First-principles data

formula, space group, case, functional, remark, result
FeAs4, C2/m, holes, r2SCAN+SOC, "The undoped crystal's own electrons and holes change the coefficient by 10 μV/K or more up to 10¹⁸ per cm³ at 300 K, up to 10¹⁹ at 600 K and up to 10²⁰ at 900 K, and the second set's often at heavier doping and lower temperature too. Those values hang on the gap, and on giving electrons and holes the same relaxation time. r2SCAN usually makes a gap too narrow. HSE06 gives these bands a gap of 0.66 eV", S at carrier concentration 1e+18 cm⁻³ and T = 600 K 134 μV K⁻¹; S at carrier concentration 1e+19 cm⁻³ and T = 600 K 254 μV K⁻¹; S at carrier concentration 1e+20 cm⁻³ and T = 600 K 145 μV K⁻¹; S at carrier concentration 1e+21 cm⁻³ and T = 600 K 67 μV K⁻¹
monoclinic ordered Ba1.5Sr0.5MgSi2O7, Cm, CB electrons, HSE06+SOC, -, S at carrier concentration 1e+18 cm⁻³ and T = 600 K -484 μV K⁻¹; S at carrier concentration 1e+19 cm⁻³ and T = 600 K -289 μV K⁻¹; S at carrier concentration 1e+20 cm⁻³ and T = 600 K -117 μV K⁻¹
tetragonal CsNaTe, P4/nmm, CB electrons, HSE06+SOC, -, S at carrier concentration 1e+18 cm⁻³ and T = 600 K -396 μV K⁻¹; S at carrier concentration 1e+19 cm⁻³ and T = 600 K -204 μV K⁻¹; S at carrier concentration 1e+20 cm⁻³ and T = 600 K -72 μV K⁻¹
tetragonal RuIn3, P42/mnm, hole transport, HSE06+SOC, -, S at carrier concentration 1e+18 cm⁻³ and T = 600 K 487 μV K⁻¹; S at carrier concentration 1e+19 cm⁻³ and T = 600 K 392 μV K⁻¹; S at carrier concentration 1e+20 cm⁻³ and T = 600 K 209 μV K⁻¹; S at carrier concentration 1e+21 cm⁻³ and T = 600 K 92 μV K⁻¹
monoclinic SrCa5S6, C2/m, hole transport, r2SCAN+SOC, -, S at carrier concentration 1e+18 cm⁻³ and T = 600 K 647 μV K⁻¹; S at carrier concentration 1e+19 cm⁻³ and T = 600 K 450 μV K⁻¹; S at carrier concentration 1e+20 cm⁻³ and T = 600 K 261 μV K⁻¹; S at carrier concentration 1e+21 cm⁻³ and T = 600 K 110 μV K⁻¹
tetragonal CuMg2AlSe4, I-42m, CB electrons, HSE06+SOC, -, S at carrier concentration 1e+18 cm⁻³ and T = 600 K -369 μV K⁻¹; S at carrier concentration 1e+19 cm⁻³ and T = 600 K -183 μV K⁻¹; S at carrier concentration 1e+20 cm⁻³ and T = 600 K -57 μV K⁻¹
GaH2(BH4), C2/c, electrons, r2SCAN+SOC, -, S at carrier concentration 1e+18 cm⁻³ and T = 600 K -633 μV K⁻¹; S at carrier concentration 1e+19 cm⁻³ and T = 600 K -436 μV K⁻¹; S at carrier concentration 1e+20 cm⁻³ and T = 600 K -252 μV K⁻¹; S at carrier concentration 1e+21 cm⁻³ and T = 600 K -98 μV K⁻¹
NaC3H2O3N3·H2O, P-1, electrons, r2SCAN+SOC, "The electrons are so heavy that they may hop rather than move in bands, which the calculation assumes", S at carrier concentration 1e+18 cm⁻³ and T = 600 K -741 μV K⁻¹; S at carrier concentration 1e+19 cm⁻³ and T = 600 K -542 μV K⁻¹; S at carrier concentration 1e+20 cm⁻³ and T = 600 K -344 μV K⁻¹; S at carrier concentration 1e+21 cm⁻³ and T = 600 K -144 μV K⁻¹
tetragonal Ba3In2O5F2, I4/mmm, hole transport, r2SCAN+SOC, -, S at carrier concentration 1e+18 cm⁻³ and T = 600 K 629 μV K⁻¹; S at carrier concentration 1e+19 cm⁻³ and T = 600 K 431 μV K⁻¹; S at carrier concentration 1e+20 cm⁻³ and T = 600 K 233 μV K⁻¹; S at carrier concentration 1e+21 cm⁻³ and T = 600 K 56 μV K⁻¹
CuBS2, P21, electrons, HSE06+SOC, -, S at carrier concentration 1e+18 cm⁻³ and T = 600 K -685 μV K⁻¹; S at carrier concentration 1e+19 cm⁻³ and T = 600 K -487 μV K⁻¹; S at carrier concentration 1e+20 cm⁻³ and T = 600 K -291 μV K⁻¹; S at carrier concentration 1e+21 cm⁻³ and T = 600 K -111 μV K⁻¹
monoclinic Ba2GeP2, P21/c, hole transport, r2SCAN+SOC, "The undoped crystal's own electrons and holes change the coefficient by 10 μV/K or more up to 10¹⁸ per cm³ at 600 K and up to 10¹⁹ at 900 K, and the second set's often at heavier doping and lower temperature too. Those values, of which some even have their sign reversed, hang on the gap, and on giving electrons and holes the same relaxation time. r2SCAN usually makes a gap too narrow. HSE06 gives these bands a gap of 0.94 eV", S at carrier concentration 1e+18 cm⁻³ and T = 600 K 564 μV K⁻¹; S at carrier concentration 1e+19 cm⁻³ and T = 600 K 455 μV K⁻¹; S at carrier concentration 1e+20 cm⁻³ and T = 600 K 266 μV K⁻¹; S at carrier concentration 1e+21 cm⁻³ and T = 600 K 103 μV K⁻¹
AuAlTe2, Ibam, holes, HSE06+SOC, -, S at carrier concentration 1e+18 cm⁻³ and T = 600 K 482 μV K⁻¹; S at carrier concentration 1e+19 cm⁻³ and T = 600 K 287 μV K⁻¹; S at carrier concentration 1e+20 cm⁻³ and T = 600 K 121 μV K⁻¹; S at carrier concentration 1e+21 cm⁻³ and T = 600 K 48 μV K⁻¹
Ag2CdSnS4, I-42m, holes, HSE06+SOC, -, S at carrier concentration 1e+18 cm⁻³ and T = 600 K 663 μV K⁻¹; S at carrier concentration 1e+19 cm⁻³ and T = 600 K 465 μV K⁻¹; S at carrier concentration 1e+20 cm⁻³ and T = 600 K 274 μV K⁻¹; S at carrier concentration 1e+21 cm⁻³ and T = 600 K 125 μV K⁻¹
orthorhombic Li2O2, Immm, CB electrons, HSE06+SOC, -, S at carrier concentration 1e+18 cm⁻³ and T = 600 K -685 μV K⁻¹; S at carrier concentration 1e+19 cm⁻³ and T = 600 K -487 μV K⁻¹; S at carrier concentration 1e+20 cm⁻³ and T = 600 K -293 μV K⁻¹; S at carrier concentration 1e+21 cm⁻³ and T = 600 K -123 μV K⁻¹
monoclinic Dy(OH)2Cl, P21/m, CB electrons, HSE, -, S at carrier concentration 1e+18 cm⁻³ and T = 600 K -580 μV K⁻¹; S at carrier concentration 1e+19 cm⁻³ and T = 600 K -383 μV K⁻¹; S at carrier concentration 1e+20 cm⁻³ and T = 600 K -197 μV K⁻¹; S at carrier concentration 1e+21 cm⁻³ and T = 600 K -71 μV K⁻¹
monoclinic Cu2ZrTe2Se, C2/m, hole transport, HSE06+SOC, -, S at carrier concentration 1e+18 cm⁻³ and T = 600 K 473 μV K⁻¹; S at carrier concentration 1e+19 cm⁻³ and T = 600 K 296 μV K⁻¹; S at carrier concentration 1e+20 cm⁻³ and T = 600 K 130 μV K⁻¹; S at carrier concentration 1e+21 cm⁻³ and T = 600 K 52 μV K⁻¹